Calculated properties

r2SCAN meta-GGA gives the (001) surface of Tb2Pd5Ge2 (P4/mmm) a specific surface energy of 1.25 J m⁻².
r2SCAN meta-GGA gives the (010) facet of Ga6Fe6Tb (#71) (remark: on the TbGa4 side of (010), with the saddle 0.19 eV below the gas) a kinetic barrier to dissociative adsorption of H2O gas with the r2SCAN meta-GGA of 0.00 eV.
r2SCAN meta-GGA gives Mn2Ni5Si (P4/mmm) a bulk modulus K of 182 GPa.
r2SCAN meta-GGA gives the (101) facet of CoTiB3 (#63) (spin-restricted) a specific surface energy of 3.02 J m⁻².
r2SCANh predicts that ZnGeTeO6 (#149) has a magnetic moment per atom of 0.00 Bohr magnetons per atom.
AMSET in r2SCAN with spin-orbit coupling gives orthorhombic Mo3Y2O12 (#60) (temperature: 300, carriers: electrons, doping: 19) an electron mobility at 300 K (AMSET) of 5 cm²/(V s), an n-type Seebeck coefficient S (10¹⁹ cm⁻³, 300 K, AMSET) of -371 uV/K and a maximum n-type power factor at 300 K (AMSET) of 5.5 μW/(cm K²).
r2SCAN meta-GGA gives SnPd6Mg (#123) a ρ of 10.38 g/cm3, a formation energy with respect to competing phases of 5 meV per atom, an E_coh per atom of 4.18 eV/atom and a density of states at the Fermi level of 0.73 per eV per atom.
r2SCAN+rVV10 predicts that Co2CaP2 (#139) (spin-restricted) has a ρ of 5.38 g/cm3, an E_coh per atom of 4.69 eV/atom and a density of states at the Fermi level of 0.856 per eV per atom.